a (110)-oriented LiNi2Si surface in No. 225 (7.7-Å-thick slab) was studied in HSE06 hybrid DFT, where its theoretical bandgap equals 0.0 eV.
Within DFT (PBEsol), a (11-20)-oriented ordered Mg0.5Cd0.5S0.5Se0.5 surface in No. 156 (6.3-Å-thick slab) is found to have an ionisation energy of 6.1 eV.
A neutral Co vacancy defect (site 2 of 3) in Co5PdNi6 in No. 65 (36-atom host supercell) was studied in r2SCAN meta-GGA, where its electronic DOS in a window of about ±0.4 eV centered on the Fermi energy equals 0.878 states/eV per atom, its spin polarisation of the electronic states near the Fermi level equals -69.90 %, its total magnetic moment per cell equals 40.86 μB and its maximum local spin moment equals 2.104 μB.
Within r2SCAN meta-GGA, a neutral O vacancy in CaCu6O8 in Fm-3m (30-atom cell) is found to have an average outward displacement of the defect's nearest neighbors of 0.035 angstrom and a greatest distance moved by any host atom of 0.114 angstrom.